{"compound": "CFO3Rb3", "space_group": "R-3c", "method": "r²SCAN", "K/μ": 2.45, "longitudinal wave velocity [km/s]": 3.48, "transverse sound velocity [km/s]": 1.79, "mean acoustic wave velocity [km/s]": 2.00, "Debye temp. [K]": 225, "theoretical minimum κ_L [W/m·K]": 0.56}